First-principles data

compound & space group & system & theory & remark & result \\
\hline
ScInGa2Al4P8 & Pm & - & DFT-LDA & doubtful: it includes the strain energy of another functional's geometry & mixing enthalpy with respect to Pm InGaAl$_2$P$_4$ and Pm ScGaAl$_2$P$_4$ -0.171 meV/atom \\
In$_4$AsSb$_3$ & R3m & neutral Sb vacancy defect (site 3 of 3), 32 atoms/cell & GGA-PBE & doubtful & D(E) averaged from about 0.4 eV below to about 0.4 eV above E$_F$ 0.156 states/eV per atom \\
eta-AuSn$_4$ & Ccce & (001) facet, 13.3 Å thick film & revPBE & - & work function Φ 4.13 eV \\
NiSi & Pmmn & - & r2SCAN+rVV10 & - & D(E) averaged from about 0.4 eV below to about 0.4 eV above E$_F$ 0.264 states/eV per atom \\
Si$_6$GeC$_5$ & P31m & neutral Si vacancy defect (site 1 of 3), 36-atom cell, μ$_i$ = μ$_i$(pure element) & PET-OMat-S+D3(BJ) (machine-learned potential) & - & E$_f$ 2.61 eV \\
tsumgallite (HGaO$_2$) & - & (010) facet, 7.4 Å thick film & GGA-PBEsol & - & ionization potential (IP) 6.70 eV \\
Al$_3$AsN$_2$ & Cmc2$_1$ & - & MACE-MPA-0 (machine-learned potential) & - & Voigt–Reuss–Hill shear modulus 57.78 GPa; Young's modulus (Voigt–Reuss–Hill average) 153.1 GPa; maximum zone-centre vibrational frequency of the computational cell 634.5 1/cm; Poisson's ratio (Hill) 0.325; polycrystalline P-wave velocity 7.753 km/s; v$_t$ (polycrystal) 3.951 km/s \\
CsRbO2 & Imm2 & (100) surface, 8.4 Å film & GGA-PBE & doubtful: it includes the strain energy of another functional's geometry & E$_{surf}$ 0.32 J/m² \\